Calculated properties

C dangling bond (backed by three Si, a C adatom over a second-layer C) with added SH near the interface of SiO2 on the polar faces of 4H-SiC, a-SiO2, 0.4 Å from interface 1 with the Si-terminated (0001) face of 4H-SiC by HISS (remark: one site in one model; a lower structure may be missing; the passivant also bonds to other atoms; the defect moves or rebonds away from this site; a nearby site is lower; a lower state of another sort isn't counted; its depth differs with its charge; the same calculation in HSE06 missed its lab check) -> trap energy E_T − E_V for the +1/0 transition, with E_V of 4H-SiC 2.41 eV